Simulation summary

Si(001)-2×1 with adsorbed H on all spectator sites, band of the Ge-Si stretch of SiH3 bonded to Ge (mixed with the motion of the slab's own bonds; one mode per cell) at the reacting site after the step Si2H6(g) → SiH3* + SiH3* (at neighbouring atoms of two dimers in one row (bare Si and bare Ge)), 2.4 nm² per periodic cell; GGA-PBEsol (remark: the product may have lower forms); avg. bond length (stretching bonds) 2.375 Å
SiO$_{2}$(101) (α-cristobalite, 4.9 single silanols/nm²), band of the symmetric C-H stretch of CH3 bonded to C (mixed with the symmetric C-H stretch of CH2 bonded to two C; one mode per cell) at the reacting site after the step O-H* + Si(nPr)Cl3 → O-Si(nPr)Cl2* + HCl, 1.6 nm² per periodic cell; GGA-PBEsol (remark: the product may have lower forms); avg. bond length (stretching bonds) 1.103 Å
β-Si$_{3}$N$_{4}$(0001) with 6.0 NH$_{2}$/nm² and 6.0 NH/nm², band of the antisymmetric C-H stretch of CH3 bonded to Si (6 modes per cell) at the reacting site after the step N-H* + SiMe3Cl → N-SiMe3* + HCl, 1.5 nm² per periodic cell; rev-vdW-DF2 (remark: the product may have lower forms); avg. bond length (stretching bonds) 1.103 Å